Calculated properties

DFT (r2SCAN) gives Cs₂TlSb(010) surface [P2₁/m, no. 11] (7.1 Å thick) an electron affinity of 1.71 eV.
DFT-PBEsol gives TlAuI₆(100) surface [C2/m, no. 12] (7.2 Å thick) an electron affinity of 5.59 eV.
hybrid DFT (HSE06) gives the (11-20) surface of Hg2ZnSe3 [P3m1] (4.2 Å film) an electron affinity of 3.78 eV.
r²SCAN+D3(BJ) predicts that a 2D sheet of IrSF [P3m1, no. 156] (4 layers thick) (remark: doubtful) has an electron affinity of 3.86 eV.
vdW-DF3-opt2 predicts that Hg₅S₂Se₂Te(100) surface [I4̄m2, no. 119] (8.7 Å thick) has an electron affinity of 4.96 eV.
vdW-DF2 predicts that BeCd₂ZnS₄(112̄0) surface [R3m, no. 160] (5.8 Å thick) has an electron affinity of 4.43 eV.
DFT-PBEsol gives Fr₂AgAuCl₆(100) surface [I4/mmm, no. 139] (14.5 Å thick) an electron affinity of 5.15 eV.
DFT-PBEsol gives the (010) surface of PbCdSnTe3 [Imm2] (9.4 Å film) an electron affinity of 4.21 eV.